bare Rh(111) surface, ordered monolayer of the thiol C11H25NS (R-SH → RS* + ½ H2, R = 11-aminoundecyl), 5.36 molecules/nm², 1 per cell by optB88-vdW on rev-vdW-DF2 geometries (remark: not checked against measurements) => grafting energy per molecule from the vapour onto the ungrafted surface (favourable when negative) -3.10 eV